DFT results

Compound; Space group; Case; Theory; Remark; Result
YIrGe2; Immm; r2SCAN structure, axes a < b < c; r2SCAN + Boltzmann transport with a constant mean free path; "this method missed its lab check; so anisotropic that a polycrystal's value can lie far from the mean"; "295 K ordinary Hall coeff. (low field, B along a, − for electrons, + for holes) -23.5 ×10⁻¹⁰ m³/C; ordinary low-field Hall coefficient RH for B ∥ b at 295 K (negative for electrons) 4.87 ×10⁻¹⁰ m³/C; RH (ordinary, B → 0, B ∥ c, T = 295 K, negative if electron-like) 4.31 ×10⁻¹⁰ m³/C; directional mean of the ordinary Hall coefficient for ωcτ ≪ 1 at 295 K (RH < 0 for electrons) -4.78 ×10⁻¹⁰ m³/C"
YNi2Al3; P6/mmm; r²SCAN geometry; r2SCAN + Boltzmann transport with a constant relaxation time; "this method missed its lab check on Hall coefficients for a constant mean free path; the mean Hall coefficient's sign depends on the scattering that is assumed"; "295 K ordinary Hall coeff. (low field, B along a, − for electrons, + for holes) 3.18 ×10⁻¹⁰ m³/C; RH (ordinary, B → 0, B ∥ c, T = 295 K, negative if electron-like) -1.50 ×10⁻¹⁰ m³/C; directional mean of the ordinary Hall coefficient for ωcτ ≪ 1 at 295 K (RH < 0 for electrons) 1.62 ×10⁻¹⁰ m³/C"
LuPtIn; P-62m; r²SCAN geometry; PBEsol + Boltzmann transport with a constant relaxation time; "the same calculation in r2SCAN missed its lab check on Hall coefficients for a constant mean free path; so anisotropic that a polycrystal's value can lie far from the mean"; "295 K ordinary Hall coeff. (low field, B along a, − for electrons, + for holes) 3.10 ×10⁻¹⁰ m³/C; RH (ordinary, B → 0, B ∥ c, T = 295 K, negative if electron-like) 18.2 ×10⁻¹⁰ m³/C; directional mean of the ordinary Hall coefficient for ωcτ ≪ 1 at 295 K (RH < 0 for electrons) 8.14 ×10⁻¹⁰ m³/C"
Ta2Se8I; I422; r²SCAN geometry; r2SCAN + Boltzmann transport with a constant relaxation time; "this method missed its lab check on Hall coefficients for a constant mean free path; without dispersion, so weakly bound layers or chains may lie too far apart; the mean Hall coefficient's sign depends on the scattering that is assumed; may not be converged; so anisotropic that a polycrystal's value can lie far from the mean; numerically unsure, as it hardly conducts in one direction"; "295 K ordinary Hall coeff. (low field, B along a, − for electrons, + for holes) 26.0 ×10⁻¹⁰ m³/C; RH (ordinary, B → 0, B ∥ c, T = 295 K, negative if electron-like) -167 ×10⁻¹⁰ m³/C; directional mean of the ordinary Hall coefficient for ωcτ ≪ 1 at 295 K (RH < 0 for electrons) -38.4 ×10⁻¹⁰ m³/C"
face-centered cubic Pb; -; r²SCAN geometry; HSE06 + Boltzmann transport with a constant relaxation time; "the same calculation in r2SCAN missed its lab check on Hall coefficients for a constant mean free path; the mean Hall coefficient's sign depends on the scattering that is assumed"; normal Hall coefficient at 295 K (low field, negative for n-type conduction) -0.173 ×10⁻¹⁰ m³/C
Hf2Hg; I4/mmm; r²SCAN geometry; r2SCAN + spin-orbit coupling + Boltzmann transport with a constant relaxation time; "the same calculation in r2SCAN missed its lab check on Hall coefficients for a constant mean free path; the lattice has imaginary phonons at 295 K in one or more functionals; the mean Hall coefficient's sign depends on the scattering that is assumed"; "295 K ordinary Hall coeff. (low field, B along a, − for electrons, + for holes) -1.58 ×10⁻¹⁰ m³/C; RH (ordinary, B → 0, B ∥ c, T = 295 K, negative if electron-like) 0.775 ×10⁻¹⁰ m³/C; directional mean of the ordinary Hall coefficient for ωcτ ≪ 1 at 295 K (RH < 0 for electrons) -0.793 ×10⁻¹⁰ m³/C"
YPd2O4; I41/a; r²SCAN geometry; r2SCAN + Boltzmann transport with a constant relaxation time; "this method missed its lab check on Hall coefficients for a constant mean free path; the mean Hall coefficient's sign depends on the scattering that is assumed; so anisotropic that a polycrystal's value can lie far from the mean; numerically unsure, as it hardly conducts in one direction"; "295 K ordinary Hall coeff. (low field, B along a, − for electrons, + for holes) -4.62 ×10⁻¹⁰ m³/C; RH (ordinary, B → 0, B ∥ c, T = 295 K, negative if electron-like) 0.502 ×10⁻¹⁰ m³/C; directional mean of the ordinary Hall coefficient for ωcτ ≪ 1 at 295 K (RH < 0 for electrons) -2.92 ×10⁻¹⁰ m³/C"
NaTl-type LiZn; Fd-3m; r²SCAN geometry; PBEsol + Boltzmann transport with a constant relaxation time; the same calculation in r2SCAN missed its lab check on Hall coefficients for a constant mean free path; normal Hall coefficient at 295 K (low field, negative for n-type conduction) 0.935 ×10⁻¹⁰ m³/C
HfNi3; R-3m; r²SCAN geometry; HSE06 + Boltzmann transport with a constant relaxation time; "the same calculation in r2SCAN missed its lab check on Hall coefficients for a constant mean free path; the mean Hall coefficient's sign depends on the scattering that is assumed; so anisotropic that a polycrystal's value can lie far from the mean"; "295 K ordinary Hall coeff. (low field, B along a, − for electrons, + for holes) 5.21 ×10⁻¹⁰ m³/C; RH (ordinary, B → 0, B ∥ c, T = 295 K, negative if electron-like) 29.9 ×10⁻¹⁰ m³/C; directional mean of the ordinary Hall coefficient for ωcτ ≪ 1 at 295 K (RH < 0 for electrons) 13.4 ×10⁻¹⁰ m³/C"
IrSn2; Fm-3m; r²SCAN geometry; r2SCAN + spin-orbit coupling + Boltzmann transport with a constant relaxation time; the same calculation in r2SCAN missed its lab check on Hall coefficients for a constant mean free path; normal Hall coefficient at 295 K (low field, negative for n-type conduction) 3.62 ×10⁻¹⁰ m³/C
L21 ScAg2In; -; -; PBEsol + Boltzmann transport with electron-phonon scattering; the same calculation in r2SCAN missed its lab check on Hall coefficients for a constant mean free path; "normal Hall coefficient at 295 K (low field, negative for n-type conduction) 0.999 ×10⁻¹⁰ m³/C; phonon-limited Hall mobility μH at 295 K 5.1 cm²/(V s)"
Mg4Ir7As6; Im-3m; r²SCAN geometry; r2SCAN + spin-orbit coupling + Boltzmann transport with a constant mean free path; the same calculation in r2SCAN missed its lab check; normal Hall coefficient at 295 K (low field, negative for n-type conduction) 3.76 ×10⁻¹⁰ m³/C